{"compound": "rhombohedral Bi₂AgCoY₂(112̄0) slab", "space_group": "R3m, rhombohedral", "system": "9.3 Å thick film", "method": "PBE", "remark": "doubtful: the gap is so narrow that the bands may be crossed or inverted", "theoretical band gap E_g [eV]": 0.11}
{"compound": "rhombohedral AlGa₂ScO₆", "space_group": "R3, rhombohedral", "system": "tin-for-aluminum substitution, 1 out of 4", "method": "LDA", "remark": "doubtful: it includes the strain energy of another functional's geometry", "substitution energy [eV]": 6.06}
{"compound": "orthorhombic SnTi₂GeO₈", "space_group": "Immm, orthorhombic", "method": "MACE-MPA-0 (machine-learned potential)", "modulus of rigidity (Hill average) [GPa]": 98.97, "VRH-averaged elastic modulus E [GPa]": 252.5, "highest Γ-point phonon frequency of the simulation cell [cm^-1]": 762.3, "VRH Poisson's ratio": 0.276, "polycrystalline longitudinal sound velocity [km s⁻¹]": 7.798, "S-wave velocity of the polycrystalline material [km s⁻¹]": 4.341}
{"compound": "chalcopyrite BeSiAs₂(110) slab", "system": "7.5 Å thick film", "method": "LAK", "electron affinity χ [eV]": 4.64}
{"compound": "monoclinic SnGe₃(001) slab", "space_group": "C2/m, monoclinic", "system": "d_slab = 14.3 Å, hydrogen termination", "method": "PBEsol", "work function [eV]": 4.15}
{"compound": "tetragonal Nb₂ZrHfO₈", "space_group": "I4̄2m, tetragonal", "method": "PBE", "remark": "doubtful: it includes the strain energy of another functional's geometry", "enthalpy of formation [eV per atom]": -2.87}
{"compound": "La2Y2N3F3", "space_group": "Pm", "method": "HSE06@PBE", "theoretical band gap E_g [eV]": 3.00}
{"compound": "Al2Cu", "system": "(101) film, about 10 Å thick, with Pt for the outermost Cu", "method": "PBEsol", "work function [eV]": 4.68}